Simulation summary

gaseous CF3CH=CHF, name: (E)-1,3,3,3-tetrafluoropropene by r2SCAN-D4//ωB97X-D3(BJ) → adiabatic IP 10.52 eV
gaseous GeH2(OtBu), name: (tert-butoxo)dihydridogermanium by ωB97M-V//ωB97X-D3(BJ) (remark: not checked against measurements) → adiabatic IP 6.95 eV
gaseous WCl5(OEt), name: pentachloro(ethoxo)tungsten by ωB97M-V//ωB97X-D3(BJ) (remark: not checked against measurements; the ion is at best metastable) → adiabatic IP 9.66 eV
gaseous C9H13 (SMILES C[CH]C1=CC=C(C)CC1) by ωB97M-V//ωB97X-D3(BJ) (remark: not checked against measurements) → adiabatic IP 6.24 eV
gaseous AsFCl2, name: dichlorofluoroarsine by B2GP-PLYP-D3(BJ)//ωB97X-D3(BJ) (remark: not checked against measurements) → adiabatic IP 10.80 eV, adiabatic electron affinity Eea 1.62 eV, negative-ion vertical detachment energy 3.69 eV
gaseous ICl2, name: iodine dichloride by ωB97M-V//ωB97X-D3(BJ) (remark: not checked against measurements) → adiabatic IP 8.90 eV, VEA 3.61 eV, adiabatic electron affinity Eea 4.48 eV, negative-ion vertical detachment energy 4.68 eV
gaseous MoO(NMe2)2, name: bis(dimethylamido)oxomolybdenum by B2GP-PLYP-D3(BJ)//ωB97X-D3(BJ) (remark: not checked against measurements) → adiabatic IP 6.11 eV, adiabatic electron affinity Eea 0.50 eV, negative-ion vertical detachment energy 0.84 eV
gaseous La(vinyl)2, name: divinyllanthanum by ωB97M-V//ωB97X-D3(BJ) (remark: not checked against measurements) → adiabatic IP 4.72 eV
gaseous ZnMeEt, name: ethyl(methyl)zinc by CCSD(T)//ωB97X-D3(BJ) (remark: not checked against measurements) → adiabatic IP 8.52 eV
gaseous BI2, name: boron diiodide by B2GP-PLYP-D3(BJ)//ωB97X-D3(BJ) → adiabatic IP 6.72 eV
gaseous HfCl3(NHMe2), name: trichloro(dimethylamine)hafnium by ωB97M-V//ωB97X-D3(BJ) (remark: not checked against measurements) → adiabatic IP 5.56 eV
gaseous NbF4(NH3), name: amminetetrafluoroniobium by ωB97M-V//ωB97X-D3(BJ) (remark: not checked against measurements) → adiabatic IP 7.23 eV
gaseous (CH3)2SiCH2Si(CH3)3 by ωB97M-V//ωB97X-D3(BJ) (remark: not checked against measurements) → adiabatic ionisation energy to the rearranged cation 5.54 eV
gaseous SiS2, name: silicon disulfide by r2SCAN-D4//ωB97X-D3(BJ) → adiabatic IP 10.08 eV
gaseous Ru(NH2)3, name: triamidoruthenium by r2SCAN-D4//ωB97X-D3(BJ) (remark: not checked against measurements; a ground state's spin is unsure) → adiabatic IP 7.37 eV
gaseous GeH2Cl2, name: dichlorogermane by B2GP-PLYP-D3(BJ)//ωB97X-D3(BJ) (remark: not checked against measurements) → adiabatic IP 10.90 eV, adiabatic electron affinity Eea 0.91 eV, negative-ion vertical detachment energy 2.94 eV